DFT results

Q: What does HSE06 hybrid DFT give for vacancy-ordered double perovskite I6PdRb2?
A: The theoretical min. direct gap is 0.58 eV.